Crystal & Symmetry & Case & Theory & Density of states within about 0.4 eV of the Fermi level [states/eV per atom] \\
\hline
hexagonal WTa5N6 & P-6 & - & HSE06 & 0.220 \\
In4Al2N3P3 & C222 & on the lattice of Ga4Al2N3P3 & r2SCAN & 0.125 \\